Computed values

Task: estimate the harmonic transition-state theory on RPBE//rev-vdW-DF2 result for the elementary step H$_{2}$O* → OH* + H* on EtCp-covered Rh(211) (1.7 EtCp nm⁻²) (in-plane cell area 1.78 nm²) (remark: any barrier to entering the layer is left out).
Answer: common logarithm of the reaction probability per surface collision from the gas phase at 300 °C, layer blocking not included -8.1

Task: estimate the harmonic transition-state theory on RPBE//rev-vdW-DF2 result for H transfer to the surface (NH$_{3}$* → NH$_{2}$* + H*) on the Si-terminated TaSi$_{2}$(10-12) slab with a preadsorbed N layer of 7.9 atoms nm⁻² (in-plane cell area 1.53 nm²) (remark: the barrier may be too high, as the path starts above the reactants' lowest state; the surface itself rearranges; the layer rearranges into a higher form than its reference, and a lower one may exist; the search may have missed a lower arrangement of the layer; may include a further rebuilding of the surface; any barrier to entering the layer is left out).
Answer: common logarithm of the reaction probability per surface collision from the gas phase at 300 °C, layer blocking not included -6.1

Q: What does harmonic transition-state theory on r2SCAN+rVV10//rev-vdW-DF2 give for the reaction HI* → H* + I* on Ru(0001) precovered with 2.9 tmm per nm² (1.02 nm² cell, tmm: trimethylenemethane) (remark: the same calculation in rev-vdW-DF2 missed its lab check on clean surfaces' barriers; any barrier to entering the layer is left out)?
A: The common logarithm of the reaction probability per surface collision from the gas phase at 300 °C, layer blocking not included is -1.3.

Q: What does harmonic transition-state theory on rev-vdW-DF2 give for the reaction MoO$_{2}$(acac)2* → MoO(acac)2* + O* on Mo(110) precovered with 24.0 B per nm² (1.75 nm² cell, acac: acetylacetonate) (remark: this method missed its lab check on clean surfaces' barriers; the barrier may be too high, as the path starts above the reactants' lowest state; the search may have missed a lower arrangement of the layer; may be too fast, as any rise to the separated fragments isn't counted)?
A: The log10 of the probability of reaction per surface impingement from the gas at 300 °C is 0.0.

Q: What does harmonic transition-state theory on optB88-vdW//rev-vdW-DF2 give for Co(CO)$_{3}$(NO)* dissociation to Co(CO)$_{3}$* and NO* on the Si-terminated CoSi$_{2}$(111) surface at a precoverage of 8.1 H nm⁻² (in-plane cell area 1.12 nm²) (remark: the same calculation in rev-vdW-DF2 missed its lab check on clean surfaces' barriers; counts from the reactant's rearranged layer; the top may be too high, as its layer is in a higher form than the reactant's; any barrier to entering the layer is left out; DFT didn't follow the whole path; may be too fast, as any rise to the separated fragments isn't counted)?
A: The common logarithm of the reaction probability per surface collision from the gas phase at 300 °C, layer blocking not included is -3.8.

Q: What does harmonic transition-state theory on RPBE//rev-vdW-DF2 give for SiCl$_{4}$* → SiCl$_{3}$* + Cl* on the Ni-terminated (100) surface of δ-Ni$_{2}$Si (b < a < c setting) with 5.7 CO/nm² preadsorbed (in-plane cell area 1.05 nm²) (remark: the layer rearranges into a higher form than its reference, and a lower one may exist; any barrier to entering the layer is left out; may be too fast, as any rise to the separated fragments isn't counted)?
A: The common logarithm of the reaction probability per surface collision from the gas phase at 300 °C, layer blocking not included is -18.4.

Q: What does harmonic transition-state theory on r2SCAN+rVV10//rev-vdW-DF2 give for H abstraction from CH$_{3}$OH* forming CH$_{2}$OH* and H* on Ir(111) functionalized with 1.9 acac per nm² (1.61 nm² cell, acac: acetylacetonate) (remark: the same calculation in rev-vdW-DF2 missed its lab check on clean surfaces' barriers; any barrier to entering the layer is left out)?
A: The common logarithm of the reaction probability per surface collision from the gas phase at 300 °C, layer blocking not included is -0.8.

Task: estimate the harmonic transition-state theory on r2SCAN+rVV10//rev-vdW-DF2 result for the reaction Ni(tmeda)Cl2* → Ni(CH3N(CH2)CH2CH2N(CH3)CH3)Cl2* + H* on Ni/Si-terminated NiSi(111) precovered with 2.6 H per nm² (1.54 nm² cell, tmeda: tetramethylethylenediamine) (remark: the same calculation in rev-vdW-DF2 missed its lab check on clean surfaces' barriers; only an estimate, as no saddle converged; may be too fast, as any rise to the separated fragments isn't counted; may be bound too weakly, as this method favours another spin).
Answer: common logarithm of the reaction probability per surface collision from the gas phase at 300 °C, layer blocking not included -10.5